Task: estimate the rev-vdW-DF2 result for MnOsSe₂ [P4̄m2].
Answer: calculated density 8.413 g/cm3, average distance from each atom to its closest neighbor 2.454 Å, unit-cell edge length a 3.747 Å, lattice parameter c 5.668 Å and mean distance d_avg of the 8 nearest atoms from the Os site 2.552 Å

Task: estimate the DFT-PBEsol result for MnAg6Pt2 [Immm] (spins alternating (110) planes).
Answer: calculated density 12.66 g/cm3 and average distance from each atom to its closest neighbor 2.742 Å

Q: What does r2SCAN+D3(BJ) give for Ta₂MoTe₃S₃ [Cm]?
A: The calculated density is 7.581 g/cm3, the average distance from each atom to its closest neighbor is 2.526 Å, the unit-cell edge length a is 13.98 Å, the unit-cell parameter b is 3.484 Å, the lattice parameter c is 9.324 Å and the conventional unit cell angle β is 115.3 deg.

Task: estimate the r2SCAN+D3(BJ) result for Zn₄Se₃ [R3̄m].
Answer: calculated density 6.248 g/cm3, average distance from each atom to its closest neighbor 2.615 Å, unit-cell edge length a 3.702 Å, lattice parameter c 33.47 Å and average Zn-site bond length (first coordination sphere) 2.629 Å

Task: estimate the DFT-HSE06 result for Cs₃InF₄ [R3m].
Answer: calculated density 4.473 g/cm3, average distance from each atom to its closest neighbor 2.612 Å, unit-cell edge length a 8.547 Å, lattice parameter c 10.38 Å and mean distance d_avg of the 3 nearest atoms from the In site 2.214 Å

Task: estimate the DFT-PBEsol result for CoRu₂PdGe₄ [Pm].
Answer: calculated density 9.519 g/cm3, average distance from each atom to its closest neighbor 2.419 Å, unit-cell edge length a 5.733 Å, unit-cell parameter b 3.117 Å, lattice parameter c 6.424 Å and conventional unit cell angle β 90.30 deg

Task: estimate the DFT-r2SCAN result for Lu3NiGa2Ge3 [P-62m].
Answer: calculated density 9.456 g/cm3, average distance from each atom to its closest neighbor 2.647 Å, unit-cell edge length a 6.873 Å, lattice parameter c 4.039 Å and mean distance d_avg of the 6 nearest atoms from the Ge site 2.734 Å

Q: What does DFT-PBEsol give for CoNi7 [I4/mmm]?
A: The calculated density is 9.402 g/cm3, the average distance from each atom to its closest neighbor is 2.441 Å, the unit-cell edge length a is 3.462 Å, the lattice parameter c is 13.84 Å and the mean distance d_avg of the 12 nearest atoms from the Ni site is 2.449 Å.

Q: What does r2SCAN+D3(BJ) give for C₃H₂₀N₄S₁₀ [Fmm2]?
A: The calculated density is 1.435 g/cm3, the average distance from each atom to its closest neighbor is 1.281 Å, the unit-cell edge length a is 8.030 Å, the unit-cell parameter b is 19.55 Å, the lattice parameter c is 12.76 Å and the average S-site bond length (first coordination sphere) is 1.586 Å.

Q: What does DFT-PBEsol give for WCo [Pmma]?
A: The calculated density is 15.88 g/cm3, the average distance from each atom to its closest neighbor is 2.570 Å, the unit-cell edge length a is 4.244 Å, the unit-cell parameter b is 2.637 Å, the lattice parameter c is 4.537 Å and the mean distance d_avg of the 12 nearest atoms from the Co site is 2.613 Å.

Task: estimate the DFT-PBEsol result for CoNiPd₂ [P6̄m2].
Answer: calculated density 10.74 g/cm3, average distance from each atom to its closest neighbor 2.586 Å, unit-cell edge length a 2.655 Å, lattice parameter c 16.74 Å and mean distance d_avg of the 12 nearest atoms from the Pd site 2.624 Å

Q: What does r2SCAN+D3(BJ) give for C18H14O2Se2 [P-1]?
A: The calculated density is 1.826 g/cm3, the average distance from each atom to its closest neighbor is 1.174 Å, the unit-cell edge length a is 3.859 Å, the unit-cell parameter b is 10.05 Å, the lattice parameter c is 10.78 Å and the mean distance d_avg of the 2 nearest atoms from the Se site is 1.874 Å.

Task: estimate the DFT-PBEsol result for SmPdGe [Cmcm].
Answer: calculated density 8.770 g/cm3, average distance from each atom to its closest neighbor 2.721 Å, unit-cell edge length a 4.348 Å, unit-cell parameter b 7.519 Å, lattice parameter c 7.631 Å and mean distance d_avg of the 3 nearest atoms from the Pd site 2.508 Å

Task: estimate the DFT-PBEsol result for MnFe₃Co₃Ni [P4mm].
Answer: calculated density 8.538 g/cm3, average distance from each atom to its closest neighbor 2.426 Å, unit-cell edge length a 2.819 Å, lattice parameter c 11.21 Å and mean distance d_avg of the 12 nearest atoms from the Co site 2.554 Å

Task: estimate the DFT-r2SCAN result for PdPtNi₂Si₄ [P1] (P1 atomic arrangement with 33% mixed pairs).
Answer: calculated density 8.198 g/cm3, average distance from each atom to its closest neighbor 2.326 Å, unit-cell edge length a 6.347 Å, unit-cell parameter b 6.799 Å and lattice parameter c 8.663 Å

Q: What does DFT-PBEsol give for Pb3SnZnTe5 [R3m]?
A: The calculated density is 7.831 g/cm3, the average distance from each atom to its closest neighbor is 3.094 Å, the unit-cell edge length a is 4.420 Å, the lattice parameter c is 54.29 Å and the mean distance d_avg of the 6 nearest atoms from the Zn site is 2.936 Å.

Q: What does DFT-r2SCAN give for Pb3Sn2CdTe6 [C2/m]?
A: The calculated density is 7.312 g/cm3, the average distance from each atom to its closest neighbor is 3.149 Å, the unit-cell edge length a is 19.75 Å, the unit-cell parameter b is 4.534 Å, the lattice parameter c is 9.070 Å and the conventional unit cell angle β is 103.8 deg.

Task: estimate the DFT-r2SCAN result for LaAu2Li2 [I4/mmm].
Answer: calculated density 8.576 g/cm3, average distance from each atom to its closest neighbor 2.810 Å, unit-cell edge length a 4.013 Å, lattice parameter c 13.14 Å and mean distance d_avg of the 8 nearest atoms from the Li site 2.776 Å

Q: What does r2SCAN+rVV10 give for VMo₂Se₄Te₂ [P3m1]?
A: The calculated density is 6.540 g/cm3, the average distance from each atom to its closest neighbor is 2.588 Å, the unit-cell edge length a is 3.396 Å, the lattice parameter c is 20.69 Å and the mean distance d_avg of the 6 nearest atoms from the V site is 2.511 Å.

Task: estimate the DFT-r2SCAN result for Hf₄GaGeSi₂ [P6̄m2].
Answer: calculated density 9.554 g/cm3, average distance from each atom to its closest neighbor 2.678 Å, unit-cell edge length a 3.693 Å, lattice parameter c 13.43 Å and mean distance d_avg of the 6 nearest atoms from the Si site 2.641 Å

Q: What does DFT-r2SCAN give for Y₃TiAl₂O₉ [P3̄m1]?
A: The calculated density is 5.392 g/cm3, the average distance from each atom to its closest neighbor is 1.997 Å, the unit-cell edge length a is 5.274 Å, the lattice parameter c is 6.552 Å and the mean distance d_avg of the 12 nearest atoms from the Y site is 2.650 Å.

Task: estimate the DFT-r2SCAN result for CaCu₃Si₂ [P6₃/mmc].
Answer: calculated density 5.044 g/cm3, average distance from each atom to its closest neighbor 2.492 Å, unit-cell edge length a 4.008 Å, lattice parameter c 13.58 Å and shortest interatomic distance involving Cu 2.338 Å

Q: What does DFT-r2SCAN give for CuCr₅Se₈ [F4̄3m] (-2.4% isotropic strain within the (001) plane)?
A: The calculated density is 5.608 g/cm3, the average distance from each atom to its closest neighbor is 2.433 Å, the minimum first-shell distance around Cr is 2.424 Å, the longest Cr–neighbour distance in the first coordination sphere is 2.555 Å and the ε_zz (z normal to the (001) plane) is 3.015 %.

Task: estimate the r2SCAN+D3(BJ) result for CuN₂ [R3̄m].
Answer: calculated density 5.721 g/cm3, average distance from each atom to its closest neighbor 2.051 Å, unit-cell edge length a 3.349 Å, lattice parameter c 8.206 Å and mean distance d_avg of the 3 nearest atoms from the N site 2.051 Å

Task: estimate the DFT-HSE06 result for CaTl₂Se₂O₈ [R3̄m].
Answer: calculated density 5.601 g/cm3, average distance from each atom to its closest neighbor 1.835 Å, unit-cell edge length a 5.733 Å, lattice parameter c 22.95 Å and mean distance d_avg of the 6 nearest atoms from the Ca site 2.487 Å

Task: estimate the DFT-r2SCAN result for TaCo₂Al₅ [I4/mmm].
Answer: calculated density 6.675 g/cm3, average distance from each atom to its closest neighbor 2.475 Å, unit-cell edge length a 3.893 Å, lattice parameter c 14.24 Å and mean distance d_avg of the 12 nearest atoms from the Co site 2.543 Å

Task: estimate the DFT-r2SCAN result for ScCu₅ [F4̄3m].
Answer: calculated density 7.612 g/cm3, average distance from each atom to its closest neighbor 2.539 Å, unit-cell edge length a 6.815 Å and mean distance d_avg of the 16 nearest atoms from the Sc site 2.858 Å

Task: estimate the DFT-r2SCAN result for Hg2CdSn2S5 [R3m].
Answer: calculated density 6.812 g/cm3, average distance from each atom to its closest neighbor 2.779 Å, unit-cell edge length a 3.983 Å, lattice parameter c 48.51 Å and mean distance d_avg of the 6 nearest atoms from the Hg site 2.804 Å

Task: estimate the r2SCAN+rVV10 result for Ti2HfMoSe8 [Cm].
Answer: calculated density 6.155 g/cm3, average distance from each atom to its closest neighbor 2.570 Å, unit-cell edge length a 26.30 Å, unit-cell parameter b 3.476 Å, lattice parameter c 6.076 Å and conventional unit cell angle β 103.3 deg

Task: estimate the DFT-r2SCAN result for Ta₂PdNi₃Al₂ [P3m1].
Answer: calculated density 10.35 g/cm3, average distance from each atom to its closest neighbor 2.461 Å, unit-cell edge length a 4.065 Å, lattice parameter c 7.832 Å and mean distance d_avg of the 14 nearest atoms from the Ta site 2.833 Å

Task: estimate the DFT-r2SCAN result for Ba₃SrCo₂O₉ [P3̄m1].
Answer: calculated density 5.843 g/cm3, average distance from each atom to its closest neighbor 2.053 Å, unit-cell edge length a 5.593 Å, lattice parameter c 7.987 Å and mean distance d_avg of the 6 nearest atoms from the Co site 1.888 Å

Q: What does DFT-PBEsol give for Gd₃AsO₇ [C222₁]?
A: The calculated density is 7.787 g/cm3, the average distance from each atom to its closest neighbor is 2.027 Å, the unit-cell edge length a is 7.342 Å, the unit-cell parameter b is 10.40 Å, the lattice parameter c is 7.360 Å and the mean distance d_avg of the 6 nearest atoms from the As site is 1.878 Å.